Calculated properties

Within DFT-r2SCAN, AlB2P3 (No. 156) (at 7.5 gigapascals) is found to have a near-Fermi-level density of states (DOS, window half-width ≈ 0.4 eV) of 0.072 states/eV per atom. Within DFT-HSE06, Ti3PtS3Se5 (No. 156) is found to have a near-Fermi-level density of states (DOS, window half-width ≈ 0.4 eV) of 0.136 states/eV per atom. Within DFT-r2SCAN, Y10PN (P2/m) is found to have a near-Fermi-level density of states (DOS, window half-width ≈ 0.4 eV) of 1.183 states/eV per atom, a G_Hill of 23.85 GPa, a polycrystalline Young's modulus (Hill) of 61.21 GPa, a highest Γ-point phonon frequency of the simulation cell of 388.7 1/cm, a mixing energy relative to Y5N and Y5P in the R-3m structure of 21.12 meV/atom and a Voigt-Reuss-Hill Poisson ratio ν_VRH of 0.283. ScNbMoGa (No. 35) was studied in r²SCAN+SOC, where its near-Fermi-level density of states (DOS, window half-width ≈ 0.4 eV) equals 0.655 states/eV per atom. Hf3Zr5Al4 (No. 8) was studied in r²SCAN+D3(BJ), where its near-Fermi-level density of states (DOS, window half-width ≈ 0.4 eV) equals 0.636 states/eV per atom and its mixing energy relative to Zr2Al and Hf2Al in the P-62m structure equals 4.264 meV/atom. Within rVV10, W2TiMoSe8 (No. 25) (shear strain of +1.5% between the [010] and [100] directions) is found to have a near-Fermi-level density of states (DOS, window half-width ≈ 0.4 eV) of 0.376 states/eV per atom, a total energy per atom referenced to zero strain of 0.167 meV/atom and a shear stress τ of 0.164 GPa. Ta3NbPd4 (No. 139) was studied in DFT-r2SCAN, where its near-Fermi-level density of states (DOS, window half-width ≈ 0.4 eV) equals 0.688 states/eV per atom, its highest Γ-point phonon frequency of the simulation cell equals 225.8 1/cm and its mixing energy relative to NbPd and TaPd in the P4/mmm structure equals -1.888 meV/atom. CaCo2B2O (I4/mmm) was studied in WC, where its near-Fermi-level density of states (DOS, window half-width ≈ 0.4 eV) equals 0.238 states/eV per atom.